Calculated properties

Compound & Space group & System & Functional & Remark & Result \\
\hline
Sr2NiTaO6 & I4/m & face: (0 0 1) & r²SCAN & - & ⟨γ⟩_Wulff 1.22 J/m^2; relative area of the most exposed facet family in the Wulff construction 30 %; flatness of the crystal's equilibrium form 1.02; elongation of the Wulff polyhedron 1; Wadell sphericity of the Wulff polyhedron 0.96; formation energy of a 5 nm nanoparticle -2.636 eV atom⁻¹ \\
Fe$_{3}$GaSi$_{2}$ & P2$_{1}$2$_{1}$2$_{1}$, No. 19 & - & r²SCAN & - & crystal density 6.99 g/cm^3; energy relative to competing phases 69 meV atom⁻¹; cohesive energy of the solid 4.52 eV atom⁻¹; DOS(E$_{F}$) 0.47 per eV per atom \\
Hf2Ti3Sn5O15 & Pmm2 & - & r²SCAN & - & theoretical band-gap energy 1.52 eV \\
BaGeTeO$_{6}$ & P-6c2, No. 188 & (0001) surface & r²SCAN & - & H$_{2}$O adsorption energy -1.12 eV \\
RuAl$_{3}$ & P4$_{2}$/mnm, No. 136 & - & HSE & - & theoretical band-gap energy 0.45 eV \\
Ba$_{2}$O & R-3m, No. 166 & - & r2SCAN+rVV10 & - & shear modulus of elasticity 8 GPa; Young's modulus E 22 GPa \\
chalcopyrite MgGeAs$_{2}$ & - & - & r2SCAN+rVV10 & - & elongation of the Wulff polyhedron 1; flatness of the crystal's equilibrium form 1.03; relative area of the most exposed facet family in the Wulff construction 44 %; ⟨γ⟩_Wulff 0.822 J/m^2; formation energy of a 5 nm nanoparticle -0.186 eV atom⁻¹; Wadell sphericity of the Wulff polyhedron 0.94 \\
Tl3(CO3)F & P63/m & - & derived from HSE06, and from the study of self-trapping (r2SCAN+rVV10, with the carrier's self-interaction removed), with any spin-orbit correction & - & theoretical band gap (including any spin-orbit correction) minus the self-trapped hole level depth 1.26 eV \\
NbIrGe & Pnma, No. 62 & - & r²SCAN & - & formation enthalpy -0.59 eV atom⁻¹ \\
Sr$_{3}$Ir & Cmcm, No. 63 & - & vdW-DF-cx & - & average volume per atom 34.5 Å^3/atom \\
galenobismutite (PbBi$_{2}$S$_{4}$) & - & - & HSE & - & theoretical band-gap energy 1.53 eV \\
Sc$_{6}$Ru$_{7}$Ga$_{16}$ & Fm-3m, No. 225 & neutral V$_{\mathrm{Ga}}$ center, gallium chemical potential at its upper limit & r²SCAN & - & energy of formation 1.51 eV \\
Ge$_{2}$As$_{2}$Se$_{5}$ & P-3m1, No. 164 & - & HSE & - & theoretical smallest direct gap 0.70 eV; theoretical band gap with SOC 0.64 eV \\
Heusler Co$_{2}$TiGe & - & (110) surface & r²SCAN & on (110), with the saddle 0.40 eV below the gas & ΔE‡_diss from NH$_{3}$(g) (r²SCAN) 0.00 eV \\
Mg3BN3 & P4/mmm & - & HSE & - & theoretical band-gap energy 1.30 eV \\
KV3O7 & C2/m & (10-1) surface & r²SCAN & - & specific surface energy 0.47 J/m^2 \\
Ta$_{2}$AuAl$_{3}$ & P6$_{3}$/mmc, No. 194 & - & r²SCAN & - & crystal density 11.24 g/cm^3; energy relative to competing phases -39 meV atom⁻¹; cohesive energy of the solid 5.45 eV atom⁻¹; DOS(E$_{F}$) 0.21 per eV per atom \\
Ag5I4Cl & R3m & - & r2SCAN+rVV10 & - & magnetic moment per atom 0.00 Bohr magnetons per atom \\
CrSe$_{2}$ & P-3m1, No. 164 & - & vdW-DF-cx & - & maximum magnetic moment on an individual atom 2.09 Bohr magnetons; magnetisation μ$_{0M}$ 0.00 T; abs(P(E$_{F}$)) 0.00 %; E(lowest non-FM order) − E(FM) -11 meV per magnetic atom \\
SmPt3B (110) surface & P4mm & - & r²SCAN & - & E$_{vac}$ − E$_{F}$ 3.98 eV \\
LiTaO$_{2}$ & P6$_{3}$/mmc, No. 194 & - & r²SCAN & - & average volume per atom 9.5 Å^3/atom \\
Ti$_{4}$GaAlN$_{2}$ & P-6m2, No. 187 & - & r²SCAN & - & formation enthalpy -1.31 eV atom⁻¹ \\
Mg$_{4}$Fe$_{3}$SnP$_{16}$O$_{48}$ & P-1, No. 2 & - & r2SCAN+U & the magnetic order is undecided & maximum magnetic moment on an individual atom 3.51 Bohr magnetons; magnetisation μ$_{0M}$ 0.05 T; E(lowest non-FM order) − E(FM) -1 meV per magnetic atom \\
MgMnO3 & R-3 & - & r2SCAN+U+rVV10 & - & formation enthalpy -2.39 eV atom⁻¹ \\
Ti$_{2}$Ge$_{3}$Si & C222$_{1}$, No. 20 & dilute V dopant & r²SCAN & - & enthalpy of solution of V -0.63 eV; solution energy of V referenced to its chemical potential at saturation 0.39 eV; V solute misfit volume ΔV -4.4 Å3 \\
YWN$_{2}$ & P-1, No. 2 & neutral V$_{\mathrm{N}}$ center & r²SCAN & - & vacancy-induced change in total magnetic moment 0.90 Bohr magnetons \\
TlScS$_{2}$ & P6$_{3}$/mmc, No. 194 & neutral V$_{\mathrm{S}}$ center, sulfur chemical potential at its upper limit & r2SCANh & - & energy of formation 3.88 eV \\
CdBeSe$_{2}$ & I-42d, No. 122 & (110) surface & r²SCAN & - & specific surface energy 0.43 J/m^2 \\
Na2Mn(SO4)2 & C2/c & (001) surface & r2SCAN+U & - & specific surface energy 0.38 J/m^2 \\
Al2MoO6 & P42/mnm & - & the study of doping limits (r2SCAN+rVV10, against HSE06's band edges) & - & n-type pinning energy below the CBM -0.42 eV; p-type pinning energy relative to the VBM 1.39 eV \\
Zn$_{3}$BeS$_{4}$ & R3m, No. 160 & Sn$_{\mathrm{S}}$ center & r2SCAN, against HSE06's band edges & - & donor ionisation energy (E$_{C}$ − E$_{D}$) 2.19 eV; acceptor ionisation energy (E$_{A}$ − E$_{V}$) 2.36 eV; deepest defect energy level (above the VBM or below the CBM, whichever is closer) 1.64 eV \\
CsC$_{2}$N$_{5}$ & C2/c, No. 15 & - & HSE & - & theoretical smallest direct gap 5.59 eV; theoretical band gap with SOC 5.59 eV \\